| Compound | Case | Method | Mean 2D Young's modulus [N/m] |
|---|---|---|---|
| GeSe₂ (germanium diselenide) | two-dimensional (2D) nanosheet | DFT-PBEsol | 51.08 |